First-principles data

compound & symmetry & system & theory & result \\
\hline
Ta2WCN2 & Amm2 & +2.4% biaxial strain in the (100) plane, other dimensions held & r²SCAN & density of states within about 0.2 eV of the Fermi energy 0.048 states/eV per atom \\
TaOsAgZn & P4mm & at 8 GPa & WC & density of states within about 0.2 eV of the Fermi energy 0.521 states/eV per atom; mean Fermi speed 3.892 10⁵ m/s \\
MnFe2Ni & P4/mmm & -1% uniaxial strain along [001] & CHGNet 0.3.0 (machine-learned potential) & average volume per atom 10.6 Å³ per atom \\
defect chalcopyrite zinc gallium sulfide & #82 & +1% uniaxial strain along [100] & r²SCAN & hole effective mass (harmonic mean over directions) 0.492 m_0; strain-induced change in total energy 0.278 meV atom⁻¹; σ$_{uniaxial}$ (tensile > 0) 0.502 GPa \\
hexagonal SnMgSSe & #187 & at 4.5 GPa & rev-vdW-DF2 & unit cell dimension a 3.939 Å; lattice parameter c 15.91 Å; ρ 3.946 g/cm^3; mean nearest-neighbour (NN) spacing 2.510 Å; shortest Mg–neighbor distance in the first coordination shell 2.295 Å; longest center-to-vertex distance in the Mg coordination polyhedron 2.295 Å \\
trigonal Li$_{3}$Na$_{3}$Sb$_{2}$ & #156 & - & GW (G0W0@PBEsol) & theoretical band-gap energy 1.48 eV \\
cubic AuLiSb & #215 & - & r²SCAN & average volume per atom 22.2 Å³ per atom \\
BaPbZr2O6 & Pmm2 & +1.5% uniaxial strain along [001] & rVV10 & strain-induced change in total energy 1.574 meV atom⁻¹; σ$_{uniaxial}$ (tensile > 0) 2.214 GPa \\